Calculated properties

1. Heusler LiPd2Si: PET-OMAD-S (machine-learned potential) cell volume per atom 12.6 Å³/atom
2. DyEu2In3Pb2 (Cmcm, orthorhombic): PBE+U cell volume per atom 29.8 Å³/atom
3. Ti2IrPdSi4 (Pm, monoclinic), biaxially strained by +3% in the (001) plane: PBE cell volume per atom 15.0 Å³/atom
4. Ti4HgPbC2 (P-6m2, hexagonal), biaxially strained by -1% in the (11-20) plane: PBEsol cell volume per atom 14.6 Å³/atom
5. MgY2Te4 (P-6m2, hexagonal): revPBE cell volume per atom 41.7 Å³/atom
6. Ga4HfGeSi2O14 (Cm, monoclinic): r²SCAN cell volume per atom 11.5 Å³/atom
7. Fe7Co (P-6m2, hexagonal), pressure: 4 GPa: PBEsol cell volume per atom 9.7 Å³/atom
8. Sc2InN3 (P4/mmm): r²SCAN cell volume per atom 11.8 Å³/atom
9. HfTiO4 (Pmc21): PBE+U cell volume per atom 19.1 Å³/atom
10. B6N5As (Cm, monoclinic): GFN1-xTB (tight binding) cell volume per atom 7.2 Å³/atom
11. TaNbC2 (Pmma, orthorhombic): SevenNet-l3i5 (machine-learned potential) cell volume per atom 11.3 Å³/atom
12. FeNiB2 (P21/m, monoclinic), +0.8% [001] uniaxial strain: PBEsol cell volume per atom 7.7 Å³/atom
13. Zr3Co3GeSi2 (P-62m, hexagonal): PBE cell volume per atom 15.1 Å³/atom
14. NbWV2Ge8 (Pmmm, orthorhombic): PBE+rVV10L cell volume per atom 15.4 Å³/atom
15. Li2Zn3Te4 (P-43m), +1.6% biaxial strain in the (111) plane: PET-MAD-S 1.6 (machine-learned potential) cell volume per atom 27.2 Å³/atom
16. Ba2HfZrO6 (Fm-3m, cubic): SevenNet-0 (machine-learned potential) cell volume per atom 15.1 Å³/atom